DFT results

Task: estimate the HSE06 result for a Si atom (bonded to 1 O at 1.64 Å and 3 Si at 2.32 to 2.35 Å; 2.9 Å from the defect's centre; 2.4 Å into the Si from the interface) at a regular Si-Si bond with added F (charge +1; 0.6 Å into the Si from the interface) in a stack of (001)Si/SiO$_2$ structure (model no. 3) (remark: one small model of the interface; the passivant doesn't stay bonded at the defect; the named bond stays whole, and another breaks).
Answer: ground-state Si partial charge from intrinsic atomic orbitals 0.47 e